Q: What does DFT-PBEsol give for Se diffusion within the Σ5 symmetric tilt grain boundary with (210) boundary plane and [001] tilt axis in fcc Ag (remark: the same calculation in r2SCAN missed its lab check)?
A: The E(substitutional Se) − E(most stable Se state there) is 0.00 eV and the ΔE of the Se interstitial or interstitialcy vs. the most stable Se configuration there is 0.37 eV.